DFT results

Within DFT (PBE), a sheet of VSnS4 (+2% uniaxial strain in its plane, at right angles to a shortest lattice vector, other dimensions held) is found to have a work function Φ of 5.96 eV.
Within DFT (PBE), a sheet of NbTeSe (remark: doubtful) is found to have a work function Φ of 5.03 eV.
Within r2SCAN meta-GGA, a nanosheet of Ge2P2Te is found to have a work function Φ of 5.08 eV.
Within PBE+D3(BJ), a nanosheet of CdO (remark: doubtful) is found to have a work function Φ of 4.61 eV.